First-principles data

Task: estimate the r²SCAN+rVV10 result for an unsupported (001) nanosheet comprising 6 cationic layers of orthorhombic Pca21-Hf0.5Zr0.5O2 (polar axis c, Hf and Zr in alternate planes, at -1.5% biaxial strain, with 1 × (OH⁻ added on the positive face and H⁺ added on the negative face) per 26 Å² cell) (remark: not checked against measurements).
Answer: ⟨M–O⟩ bond length of 2-coordinated O at the positive polar (P⁺) termination 1.99 angstrom, average Bader charge on O atoms bonded to 2 cations at the positively polarized surface -1.29 e, ⟨M–O⟩ bond length of 4-coordinated O at the positive polar (P⁺) termination 2.19 angstrom, average Bader charge on O atoms bonded to 4 cations at the positively polarized surface -1.36 e, d_avg(OH–cation) for 2-fold coordination at the positive polar surface 2.22 angstrom and mean Bader charge on OH bonded to 2 cations at the positive polar face -0.70 e

Q: What does r²SCAN+rVV10 give for a free-standing (010) film of 2 cation layers cut from antipolar orthorhombic (Pbca) ZrO2 (indexed on a 10.1 × 5.3 × 5.1 Å cell, bare) (remark: not checked against measurements; the film left that phase as it relaxed, and what it became depends on the search)?
A: The average bond length of 2-fold coordinated surface O is 1.96 angstrom, the mean QTAIM charge of surface O with 2 nearest-neighbour cations is -1.21 e, the average bond length of 4-fold coordinated surface O is 2.19 angstrom and the mean QTAIM charge of surface O with 4 nearest-neighbour cations is -1.37 e.

Q: What does r²SCAN+rVV10 give for a free-standing (100) film of 7 cation layers cut from monoclinic (P21/c) HfO2 (bare) (remark: not checked against measurements)?
A: The mean cation–O bond length for 2-coordinate O on the lower-vacuum-level side is 2.03 angstrom, the average Bader charge of 2-fold cation-coordinated oxygen at the lower-vacuum-level surface is -1.27 e, the mean cation–O bond length for 3-coordinate O on the lower-vacuum-level side is 2.07 angstrom and the average Bader charge of 3-fold cation-coordinated oxygen at the lower-vacuum-level surface is -1.29 e.